{"formula": "MgLu₂O₄", "sg": "I4/mmm", "xc": "revPBE+D3(BJ)", "hole mass (harmonic mean over directions) [m_e]": 1.327}
{"formula": "GeSi₅", "sg": "Pmma", "xc": "DFT (PBE)", "hole mass (harmonic mean over directions) [m_e]": 0.196}
{"formula": "Hf3TiS8", "sg": "P2/m", "xc": "PBE+D3(BJ)", "hole mass (harmonic mean over directions) [m_e]": 0.581}
{"formula": "PNb₂VO₁₀", "sg": "Pm", "xc": "r2SCAN meta-GGA", "hole mass (harmonic mean over directions) [m_e]": 4.336}